Simulation summary

PbY3C [Pm-3m, cubic] by PET-OMAD-S (machine-learned potential) -> shear modulus (Hill average) 63.24 GPa, Young's modulus (Hill average) 149.7 GPa, elastic constant C11 180.1 GPa, elastic constant C12 28.22 GPa, elastic constant C44 55.94 GPa, Poisson's ratio (Hill average) 0.184
Cu2SrO4 [I41/a, tetragonal] by PET-OMat-S (machine-learned potential) -> shear modulus (Hill average) 46.32 GPa, Young's modulus (Hill average) 121.9 GPa, elastic constant C11 153.8 GPa, elastic constant C12 60.29 GPa, elastic constant C13 82.92 GPa, elastic constant C33 281.9 GPa
Ga2CS [I-42d, tetragonal] by PET-OMat-S+D3(BJ) (machine-learned potential) -> shear modulus (Hill average) 67.69 GPa, Young's modulus (Hill average) 167.5 GPa, elastic constant C11 169.6 GPa, elastic constant C12 71.71 GPa, elastic constant C13 75.81 GPa, elastic constant C33 170.9 GPa
AgLuSr2F8 [I4/mmm, tetragonal] by DFT-PBEsol -> shear modulus (Hill average) 29.24 GPa, Young's modulus (Hill average) 78.16 GPa, elastic constant C11 119.3 GPa, elastic constant C12 61.68 GPa, elastic constant C13 52.94 GPa
SnPb3S2Se2 [Cmmm, orthorhombic] by DFT-PBEsol -> shear modulus (Hill average) 31.04 GPa, Young's modulus (Hill average) 78.79 GPa, Poisson's ratio (Hill average) 0.269, longitudinal speed of sound in a polycrystal 3.614 km/s, transverse speed of sound in a polycrystal 2.031 km/s, elastic Debye temperature 225.5 K
Al6Ti3ZrHf2 [C2/m, monoclinic] by PET-OMat-S (machine-learned potential) -> shear modulus (Hill average) 60.48 GPa, Young's modulus (Hill average) 152.5 GPa, highest zone-centre vibration of the computed cell 307.0 cm⁻¹, energy of mixing from HfTiAl2 and ZrTiAl2 in the P4/mmm structure 0.793 meV/atom, Poisson's ratio (Hill average) 0.261, longitudinal speed of sound in a polycrystal 5.620 km/s
Pb6SSe4Te [P3m1, trigonal] by DFT-PBEsol -> shear modulus (Hill average) 29.84 GPa, Young's modulus (Hill average) 75.33 GPa, elastic constant C11 90.94 GPa, elastic constant C12 26.56 GPa, elastic constant C13 41.29 GPa
lithium indium sulfide [R-3m, rhombohedral] by MACE-MPA-0+D3(BJ) (machine-learned potential) -> shear modulus (Hill average) 42.12 GPa, Young's modulus (Hill average) 104.2 GPa, elastic constant C11 143.6 GPa, elastic constant C12 47.12 GPa, elastic constant C13 32.80 GPa, elastic constant C33 96.15 GPa
HfCuIn [Immm] by PET-OMAD-S (machine-learned potential) (remark: doubtful: the cell is unstable against strain in DFT) -> shear modulus (Hill average) 33.12 GPa, Young's modulus (Hill average) 90.24 GPa, Poisson's ratio (Hill average) 0.362, longitudinal speed of sound in a polycrystal 3.722 km/s, transverse speed of sound in a polycrystal 1.730 km/s, elastic Debye temperature 221.9 K
Al2MoW5 [P-4m2, tetragonal] by EAM (force field) -> shear modulus (Hill average) 119.3 GPa, Young's modulus (Hill average) 314.0 GPa, elastic constant C11 505.3 GPa, elastic constant C12 180.0 GPa, elastic constant C13 177.7 GPa, elastic constant C33 487.5 GPa
PdTi2Zr [P4/mmm, tetragonal] by PET-OMAD-S (machine-learned potential) -> shear modulus (Hill average) 44.95 GPa, Young's modulus (Hill average) 119.1 GPa, elastic constant C11 156.9 GPa, elastic constant C12 110.5 GPa, elastic constant C13 84.58 GPa, elastic constant C33 152.0 GPa
Hf2CS [R3m, rhombohedral] by PET-OMat-S (machine-learned potential) -> shear modulus (Hill average) 125.9 GPa, Young's modulus (Hill average) 304.9 GPa, elastic constant C11 327.5 GPa, elastic constant C12 95.19 GPa, elastic constant C13 101.0 GPa, elastic constant C33 333.8 GPa